Computed values

r²SCAN run on holmium titanium germanide HoTiGe in P4/nmm finished: reflection dip wavelength λ_dip = 720 nm, dip reflectance = 41 %
r²SCAN run on Ti-Mn-Al compound Ti4Mn3Al in P4/mmm finished: reflection dip wavelength λ_dip = 650 nm, dip reflectance = 54 %
r²SCAN run on Sc-Hf-Rh-Pt compound ScHfRhPt in F-43m finished: reflection dip wavelength λ_dip = 500 nm, dip reflectance = 21 %
r²SCAN run on Ba-Au-In compound BaAu2In in P6_3/mmc finished: reflection dip wavelength λ_dip = 410 nm, dip reflectance = 29 %
r²SCAN run on Ba-Ti-Ir compound BaTiIr in P4/nmm finished: reflection dip wavelength λ_dip = 410 nm, dip reflectance = 31 %
r²SCAN run on La-Cu-Ga compound LaCu3Ga2 in P6_3/mmc finished: reflection dip wavelength λ_dip = 420 nm, dip reflectance = 42 %
r²SCAN run on Y3N2S in P-3m1 finished: reflection dip wavelength λ_dip = 510 nm, dip reflectance = 8 %
r²SCAN run on La-Pd-In compound La2Pd2In in Immm finished: reflection dip wavelength λ_dip = 390 nm, dip reflectance = 38 %
r²SCAN run on zirconium nickel ruthenium boride ZrNiRu2B in P4/mmm finished: reflection dip wavelength λ_dip = 660 nm, dip reflectance = 50 %
r²SCAN run on Ba-Au-Sn compound Ba2AuSn in P4/mmm finished: reflection dip wavelength λ_dip = 690 nm, dip reflectance = 50 %
r²SCAN run on Ti2Pd3 in Cmcm finished: reflection dip wavelength λ_dip = 720 nm, dip reflectance = 45 %
r²SCAN run on AgSeF6 in Fm-3m finished: reflection dip wavelength λ_dip = 450 nm, dip reflectance = 0.0 %